DFT results

When Mn2FeGaO6 (P1) is calculated with HSE06, the calculated VBM–CBM gap is 1.78 eV.